Computed values

Formula	Symmetry	Case	Functional	Remark	Surface energy [J/m²]	lab value
InAl₆ (100) surface	No. 12	4.7 Å slab	PET-OMAD-S (machine-learned potential)	-	0.90	-
Ni₂In₃ (101̄0) surface	No. 164	3.8 Å slab	r2SCAN	doubtful: it includes the strain energy of another functional's geometry	1.34	-
Ru₂CoNi (110) surface	No. 47	4.2 Å slab	PBEsol	-	2.39	-
WC-type niobium mononitride (112̄0) surface	-	10.3 Å slab	PET-OMAD-S (machine-learned potential)	-	2.81	-
wurtzite InAs	P63mc	(10-10) surface, 3.8 Å film	MACE-MPA-0 (machine-learned potential)	-	0.39	InAs (F-43m): surface energy = 0.43 J/m² (single crystal, (110) face, indentation)
TiNiGe (100) surface	No. 62	12.4 Å slab	PBEsol	-	2.54	-
lanthanum copper oxyselenide (100) surface	No. 129	8.0 Å slab	PW91	doubtful: it includes the strain energy of another functional's geometry	0.66	-
carborundum (112̄0) surface	No. 166	7.7 Å slab	PBEsol	-	2.64	SiC (hexagonal, P63mc): mean surface energy = 3 J/m²
C11b tungsten silicide (001) surface	-	15.7 Å slab	PBEsol	doubtful: it includes the strain energy of another functional's geometry	2.81	-
β-thorium(IV) chloride (110) surface	-	17.9 Å slab	MACE-MPA-0 (machine-learned potential)	-	0.16	-
orthorhombic PtSi	Pnma	(001) surface, 5.9 Å film	SevenNet-l3i5 (machine-learned potential)	-	1.25	-
MgHgZn3S5	R3m	(11-20) surface, 3.9 Å film	PET-OMAD-S (machine-learned potential)	-	0.34	-
trigonal Te	P3221	(0001) surface, 10.0 Å film	PBEsol+SOC	-	0.46	-
TiNbSi₂ (010) surface	No. 71	8.9 Å slab	PBEsol	-	1.51	-
L10 NiCu (110) surface	No. 123	7.0 Å slab	PBEsol	-	2.23	-
TaW	Cmmm	(010) surface, 11.6 Å film	RPBE	doubtful: it includes the strain energy of another functional's geometry	2.54	-
BaFe₂PAs (100) surface	No. 107	5.8 Å slab	r2SCAN	doubtful: it includes the strain energy of another functional's geometry	1.54	-
scandium(III) oxide (112̄0) surface	No. 160	8.5 Å slab	PBEsol	-	0.84	-
GaInN₂ (112̄0) surface	No. 166	7.9 Å slab	PBE+D3(BJ)	doubtful: it includes the strain energy of another functional's geometry	1.93	-
CsCl-type iron monoaluminide (110) surface	-	4.1 Å slab	LDA	doubtful: it includes the strain energy of another functional's geometry	2.17	-
alpha-cristobalite SiO2	P41212	(100) surface, 10.1 Å film	non-SCC DFTB (tight binding)	-	1.06	SiO2 (amorphous): mean surface energy = 0.259 J/m² (296 K, heat of solution)
rutile titania (100) surface	No. 136	9.2 Å slab	MACE-MPA-0 (machine-learned potential)	-	0.56	TiO2 (rutile, P42/mnm): mean surface energy = 2.2 J/m² (surface enthalpy)
RhPtAl2	P4/mmm	(110) surface, 6.6 Å film	r2SCAN	doubtful: it includes the strain energy of another functional's geometry	1.37	-
hafnium orthosilicate (010) surface	No. 65	9.8 Å slab	PBEsol	-	1.50	-
zinc blende gallium(III) phosphide (110) surface	No. 216	7.8 Å slab	PBEsol	doubtful: it includes the strain energy of another functional's geometry	0.89	surface energy = 1.9 J/m² (zinc-blende, (110) face)
HfSnO₄ (010) surface	No. 30	9.8 Å slab	PBE	-	1.76	-
CoAlO3	R-3	(10-11) surface, 7.9 Å film	PBE	doubtful: it includes the strain energy of another functional's geometry	2.32	-
4H-Ag	P63/mmc	(0001) surface, 16.4 Å film	SCC-DFTB (tight binding)	-	1.07	Ag (Fm-3m): mean surface energy = 1.14 J/m²
CdHgSTe (112̄0) surface	No. 156	8.7 Å slab	PET-OMAD-S (machine-learned potential)	-	0.14	-
InGa4As5	R3m	(11-20) surface, 4.1 Å film	PET-OMat-S (machine-learned potential)	-	0.41	-
orthorhombic copper germanium selenide (010) surface	-	11.9 Å slab	PBE	-	0.23	-
CuAlTe2	I-42d	(110) surface, 6.4 Å film	PET-OMat-S+D3(BJ) (machine-learned potential)	-	0.51	-